First-principles data

lead zirconium tin oxide (Pb2ZrSnO6) (P4/mmm) (lattice fixed to that of Pb2TiSnO6) was studied in PBEsol, where its average nearest-neighbor distance equals 2.153 Å and its average distance from the Zr site to its 6 nearest neighbors equals 2.007 Å.

indium vanadate (InVO4) (Cmmm) (lattice fixed to that of FeVO4) was studied in PBE, where its average nearest-neighbor distance equals 1.817 Å and its average distance from the In site to its 6 nearest neighbors equals 2.001 Å.

InSc3Al2N6 (P3m1) (on the lattice of InGa3Al2N6) was studied in PBE, where its average nearest-neighbor distance equals 1.941 Å and its average distance from the Sc site to its 4 nearest neighbors equals 2.012 Å.

In6PAs3Sb2 (P3m1) (-3.6% biaxial strain in (0001), no Poisson relaxation) was studied in PBE, where its average nearest-neighbor distance equals 2.634 Å, its shortest As nearest-neighbour distance equals 2.627 Å and its longest As–neighbour distance in the first coordination sphere equals 2.636 Å.

A two-dimensional crystal of W2Mo2S7Se (biaxial strain ε∥ = +2%) was studied in PBE, where its average nearest-neighbor distance equals 2.438 Å, its separation of the outermost nuclei along the surface normal equals 3.295 Å, its shortest Mo nearest-neighbour distance equals 2.428 Å and its longest Mo–neighbour distance in the first coordination sphere equals 2.548 Å.

Within PBE, Fe2RhCo intermetallic (Cmcm) (+3% biaxial strain in (001), no Poisson relaxation) is found to have an average nearest-neighbor distance of 2.532 Å, a shortest Rh nearest-neighbour distance of 2.593 Å and a longest Rh–neighbour distance in the first coordination sphere of 3.020 Å.

Within PBE, a two-dimensional crystal of gallium antimonide (GaSb) is found to have an average nearest-neighbor distance of 2.571 Å, a separation of the outermost nuclei along the surface normal of 0.000 Å, an a of 4.453 Å and an average distance from the Sb site to its 3 nearest neighbors of 2.571 Å.

strontium lead titanium oxide (SrPbTi2O6) (Pmm2) (lattice fixed to that of BaPbTi2O6) was studied in PBEsol, where its average nearest-neighbor distance equals 2.023 Å and its average distance from the Sr site to its 12 nearest neighbors equals 2.799 Å.

Within PBEsol, tantalum niobium tungsten boride (Ta2Nb2WB5) (R-3m) (lattice fixed to that of Ta2Nb2WC5) is found to have an average nearest-neighbor distance of 2.207 Å and an average distance from the B site to its 6 nearest neighbors of 2.212 Å.

Within PBEsol, Ta2TiC3 (C2/m) (-4.5% uniaxial strain along [100], other dimensions held) is found to have an average nearest-neighbor distance of 2.091 Å, a shortest C nearest-neighbour distance of 2.062 Å and a longest C–neighbour distance in the first coordination sphere of 2.224 Å.

Within PBEsol, ordered GaSb0.25P0.75 (P-43m) (lattice fixed to that of Ga4AsP3) is found to have an average nearest-neighbor distance of 2.360 Å and an average distance from the Sb site to its 4 nearest neighbors of 2.504 Å.

Ga5AlP6 (Cm) (+2% biaxial strain in the (001) plane, other dimensions held) was studied in PBEsol, where its average nearest-neighbor distance equals 2.373 Å, its shortest Ga nearest-neighbour distance equals 2.371 Å and its longest Ga–neighbour distance in the first coordination sphere equals 2.394 Å.